Simulation summary

Calculations on a Ca$_{2}$BaF$_{6}$(10$\bar{1}$0) slab [P$\bar{3}$m1, no. 164] (14.0 Å thick film) with PBEsol yield an E$_{vac}$ − E$_{CBM}$ of 1.12 eV.